DFT-PBEsol predicts that Pt3In3Sn2 in Pm (on the lattice of Pt3Cd3Sn2) has a mean distance to the nearest neighbour of 2.700 Å and a mean distance from the In site to its first shell of neighbours of 3.020 Å.

DFT-PBEsol predicts that LiMg2Cd3O8 in R3m (on the lattice of LiMg2Mn3O8) has a mean distance to the nearest neighbour of 1.855 Å and a mean distance from the Cd site to its 6 nearest neighbours of 2.085 Å.

DFT-PBE predicts that Ba3W2O8 in R-3m (on the lattice of Ba3Cr2O8) has a mean distance to the nearest neighbour of 2.012 Å and a mean distance from the W site to its 4 nearest neighbours of 1.832 Å.

DFT (LDA) gives Mg2SnPBr3 in P4/mmm (on the lattice of Mg2SnPCl3) a mean distance to the nearest neighbour of 2.667 Å and a mean distance from the Br site to its 4 nearest neighbours of 2.674 Å.

DFT-PBE gives ordered Ga0.5Al0.5Sb in Cm (+4.5% shear strain between [100] and [010]) a mean distance to the nearest neighbour of 2.681 Å, a shortest distance from Al to its first shell of neighbours of 2.680 Å and a longest distance from Al to its first shell of neighbours of 2.701 Å.

DFT-PBEsol gives Hf2V3N5 in I4/mmm (on the lattice of Hf2Zr3N5) a mean distance to the nearest neighbour of 2.137 Å and a mean distance from the V site to its 6 nearest neighbours of 2.265 Å.

DFT-PBE predicts that Fe3Co2Ni in P4/mmm (+3% biaxial strain in the (001) plane, other dimensions held) has a mean distance to the nearest neighbour of 2.507 Å, a shortest distance from Co to its first shell of neighbours of 2.500 Å and a longest distance from Co to its first shell of neighbours of 2.952 Å.

DFT-PBE gives Ge3SSeTe in P3m1 (-2.25% biaxial strain in the (11-20) plane, other dimensions held) a mean distance to the nearest neighbour of 2.664 Å and a shortest distance from Se to its first shell of neighbours of 2.653 Å.